## amorphous InGaZnO4 of low density (5.53 g/cm³), O atom (bonded to 3 In and 1 Ga; 3.67 Å from the defect) at an O vacancy holding one H (charge +1; as H on metal; the missing O was bonded to 3 In and 1 Ga; nearest metals Ga at 1.9 Å, In at 2.5 Å, In at 2.5 Å, In at 2.6 Å and Ga at 3.3 Å)
r²SCAN results
remark: such values missed their lab check; a learned potential made the glass
quadrupole coupling C_Q of ¹⁷O: 1.52 MHz
field-gradient asymmetry η: 0.53